Simulation summary

Bi2 In2 Sn1 (C2/m, No. 12), substitutional Tl impurity at the In site (2-fold site), site fraction 1/12 by DFT-HSE06 => substitution energy E$_{sub}$ -0.03 eV
Nb2 Pd1 (P4/nmm, No. 129), substitutional Ta impurity at the Nb site (next to 13 Nb and 1 Pd), site fraction 1/16 by DFT-HSE06 => substitution energy E$_{sub}$ -0.02 eV